AuNi8 (#139) was studied in WC, where its DOS within ~0.4 eV of EF equals 1.521 states/eV per atom, its spin polarisation in the vicinity of the Fermi level equals -64.27 % and its highest spin moment of any atom equals 0.636 Bohr magnetons.
Within r²SCAN, CGe2Si3 (#8) is found to have a DOS within ~0.4 eV of EF of 0.037 states/eV per atom.
A (101) film of BaSr2In3 (about 8 Å thick ({310} on the underlying cubic axes), with Al for the outermost In) was studied in HSE, where its theoretical band gap Eg equals 0.0 eV.
A (100) thin film of Au2Zr (~7 Å thick, outermost Au replaced by Cu) was studied in r²SCAN, where its DOS within ~0.2 eV of EF equals 0.488 states/eV per atom, its spin polarisation in the vicinity of the Fermi level equals 39.00 % and its highest spin moment of any atom equals 0.594 Bohr magnetons.
The (11-20) surface of C2NTaZr2 (#156) (d_slab = 4.8 Å) was studied in r2SCAN+SOC, where its DOS within ~0.2 eV of EF equals 0.363 states/eV per atom.
CsHg2Se4Tl (#23) was studied in mTASK, where its onset of the high-absorption region (α ≥ 10/μm) equals 2.733 eV, its reflectivity at 589 nm equals 18.57 %, its n at 589 nm equals 2.515, its extinction coefficient κ (λ = 589 nm) equals 0.000, its n at 193 nm equals 1.234 and its extinction coefficient κ (λ = 193 nm) equals 0.898.
Within HSE03, Ce2F4Se (#166) is found to have a highest spin moment of any atom of 0.921 Bohr magnetons.
Within GGA-PBEsol, the (10-10) surface of IrLaSb (#189) (d_slab = 19.4 Å) is found to have a DOS within ~0.2 eV of EF of 0.496 states/eV per atom.
The (110) surface of HfAg4Zn5 (P4/mmm) (4.3 Å film) was studied in PET-MAD-S 1.6 (machine-learned potential), where its specific surface energy equals 1.1 J/m2.
Within PBEsol+DMFT, the (100) surface of SrMnSi (P4/nmm) (3.9 Å film) is found to have a maximum PM-phase persistent d-shell moment of 2.752 Bohr magnetons and an instantaneous d-shell moment (maximum over sites) of 3.095 Bohr magnetons.
Within r²SCAN, InPt3Rh (#63) is found to have a theoretical band gap Eg of 0.0 eV.
AgO (#131) was studied in LDA, where its DOS within ~0.4 eV of EF equals 0.481 states/eV per atom, its elastic stiffness c11 equals 158.4 GPa, its elastic stiffness c12 equals 94.69 GPa, its elastic stiffness c13 equals 139.0 GPa, its elastic stiffness c33 equals 254.6 GPa and its elastic stiffness c44 equals 2.08 GPa.
Within r2SCAN+SOC, the (010) surface of Cd2S2TeZn (#8) (d_slab = 4.1 Å) is found to have an electron affinity of 3.4 eV.
Within GGA-PBEsol, the neutral cesium vacancy (Vac(Cs)) (7-fold site) in Cs2NaO4V (#11) (supercell size: 32 atoms) (remark: doubtful) is found to have a total spin magnetic moment of the cell of 0.054 Bohr magnetons and a highest spin moment of any atom of 0.114 Bohr magnetons.
Within r²SCAN, the (11-20) surface of Au2GeSb (#166) (d_slab = 5.9 Å) is found to have a specific surface energy of 0.6 J/m2.
A hafnium-for-vanadium substitution (Hf(V)) (site 2 of 2) in MoSi8V2W (#10) (1/4 substitution) was studied in r2SCAN+SOC, where its DOS within ~0.4 eV of EF equals 0.285 states/eV per atom.